Calculated properties

## orthorhombic IInTe (Pmn2_1, no. 31)
r2SCAN+rVV10 results
ΔH_f: -0.53 eV/atom

## tetragonal Br5Cs2NbO (I4mm, no. 107)
r²SCAN results
V/N: 35.0 Å^3/atom